Simulation summary

RPBE gives a single Mo adatom at a triangular-microfacet step edge (B step) on the (111) face of Cu (remark: the same calculation in r2SCAN+rVV10 missed its lab check on metal adatoms; the adatom is metastable, as it's lower once it enters or rearranges the surface) an adsorption energy at the base of the step, with respect to an isolated atom (negative means binding) of -2.737 eV.